Simulation summary

Calculations on polar orthorhombic (space group No. 29, Pca2_1) HfO2 containing Ta on 12.5% of cation sites and compensating cation-site vacancies on 3.12% of cation sites (all stresses relaxed to zero, one SQS model Hf27Ta4O64, homogeneous (not domain-wall) switching with polar and spacer layers swapped) with r2SCAN+rVV10 yield a mean anion displacement relative to the cations of 0.578 Å and a path-averaged Z* per anion of -1.94 e. Calculations on the reaction CH3CHCH2* → CH2CHCH2* + H* on Rh(111) with RPBE//rev-vdW-DF2 (remark: not checked against measurements) yield a reaction energy E_rxn, non-interacting separate adsorbates of -0.19 eV. With PBEsol on rescaled r2SCAN geometries, we obtain for a free-standing 2.36 nm thick (111) film of cubic scandium trialuminide (Al3Sc) (Pm-3m) (thickness 10 ML, temperature 300 K, current direction [1-21]) (remark: not checked against measurements) a ballistic conductance per unit width for a Fermi level shift of -0.2 eV of 12.7 G₀/nm, a ballistic conductance per unit width for a Fermi level shift of -0.1 eV of 12.0 G₀/nm, a ballistic conductance per unit width for a Fermi level shift of +0.1 eV of 10.8 G₀/nm and a ballistic conductance per unit width for a Fermi level shift of +0.2 eV of 10.6 G₀/nm. Calculations on the reaction RuO4 → RuO4* (in which the surface's Si-N bond parts) at a full inhibitor layer of CF3COOH (bound by CF3COOH + NH2* → C2O2F3* + NH3; 3.4 per nm²) on amorphous Si3N4 with 4.3×10¹⁴ cm⁻² NH2 and 4.3×10¹⁴ cm⁻² NH (surface cell area 1.16 nm², p = 10 Pa) with transition-state theory on r2SCAN+rVV10 (remark: not checked against measurements; from a constrained structure, not a true saddle; its edge-sharing tetrahedra may be unusually reactive; one patch of a glass that a learned potential made; the final products' energy is unknown; the slab has a lower form; with estimated vibrations) yield a log10 of the net rate per site in s⁻¹ at 150 °C, for this reaction in the absence of competing ones of -35.1, a log10 of the net rate per site in s⁻¹ at 250 °C, for this reaction in the absence of competing ones of -28.2 and a log10 of the net rate per site in s⁻¹ at 350 °C, for this reaction in the absence of competing ones of -23.5. Calculations on the gas-phase dissociative ionization e⁻ + RuMe(CO)2 → RuMe(CO) + CO⁺ + 2 e⁻ with CCSD(T)//ωB97X-D3(BJ) (remark: not checked against measurements) yield a thermodynamic threshold energy at 0 K of 15.61 eV. With HSE06, we obtain for wurtzite GaN co-doped with Ca (25% of cation sites) and Zr (25% of cation sites) (unstressed, disorder represented by a single Ga24Ca12Zr12N48 quasirandom cell) (remark: not checked against measurements) a longitudinal sound velocity v33^D of 6.14 km/s. With HSE06+rVV10 on r2SCAN+rVV10 geometries, we obtain for one Pd atom on free-standing monolayer 1H-WSe2 with two neighbouring empty Se columns (remark: not checked against measurements; leaving the opening costs more) an energy barrier for passing through the monolayer from the landing site of 1.40 eV. Calculations on the reaction SiHI2* → SiHI* + I* on Si-terminated ZrSi2(021) (axes c < a < b) with rev-vdW-DF2 (remark: this method missed its lab check) yield an activation energy from the adsorbed reactant of 0.02 eV. With B3LYP-D4/C-PCM, we obtain for the aqueous cleavage of the Si-O bond of Si(CH3)(OH)2-OSiH3 (a cluster model of a low-k organosilicate) by H2PO4⁻ (3 further explicit waters, etchant at 1 mol/L, associative path) (remark: this method missed its lab check) a Gibbs free energy increase at 25 °C between the two points that define the ωB97M-V barrier of 75.2 kJ mol⁻¹. With r2SCAN-D4//ωB97X-D3(BJ), we obtain for the gas-phase dissociation In(MeCp)Me → In(MeCp) + CH3 (remark: not checked against measurements) a 0 K bond dissociation energy of 0.22 eV. With RPBE on r2SCAN geometries, we obtain for Cr on Ta's site at the stacking fault on (0001) in hexagonal tantalum disilicide (TaSi2) (P6222) (displacement vector 1/6[2-1-10]) (remark: not checked against measurements; this method finds another magnetic state) an E_seg at the site nearest the fault plane, negative for binding of 0.218 eV and a ΔE_seg (most favorable site near the fault, negative = segregation favored) of -0.019 eV. Calculations on [WO(C3H4O3)(OH)2(H2O)] (solvent: water) (distorted octahedral, singlet, ligand bound by 1 alcohol O and 1 carboxyl O; ligand, in any protonation state: L-lactate) with ωB97M-V/SMD//B3LYP-D4 with no outer waters yield a net atomic charge of tungsten from intrinsic atomic orbitals of 2.12 e, an intrinsic atomic orbital charge on the L-lactate ligand of -0.97 e, an average IAO charge per hydroxide ligand of -0.34 e, an IAO partial charge on the oxo oxygen of -0.61 e, a net IAO charge on the coordinated water molecule of 0.14 e and a charge of the most positive hydrogen atom in the intrinsic atomic orbital basis of 0.437 e. Calculations on aqueous [VOF5]²⁻ (octahedral, singlet) with ωB97M-V/SMD//B3LYP-D4 with 12 explicit outer waters yield a summed IAO partial charge of the outer waters of -0.40 e. Calculations on interstitial N in 3C-SiC (F-43m) (in its lowest form at each charge) with r2SCAN (remark: the spin is unsure; not checked against measurements) yield a double donor level (2+/+) above Ev of 0.08 eV, a rate of change with pressure of ET − EV for the (+2/+1) level of 1 meV/GPa and a d[EC − ε(+2/+1)]/dP of -4 meV/GPa. With r2SCAN-D4/SMD//B3LYP-D4 with 12 explicit outer waters, we obtain for the aqueous half-reaction [Ru(C2H4NO2)(H2O)4]²⁺ + e⁻ ⇌ [Ru(C2H4NO2)(H2O)4]⁺ (ligand, in any protonation state: glycinate) (remark: the method's mean absolute error on like measurements is 0.30 V) an E° vs SHE of -0.28 V. With CCSD(T)//ωB97X-D3(BJ), we obtain for the gas-phase DEA pathway from SiCl3(NH3) to Cl plus a SiCl2(NH3)⁻ ion consisting of weakly bound subunits (remark: not checked against measurements) a thermodynamic threshold energy at 0 K of 1.63 eV.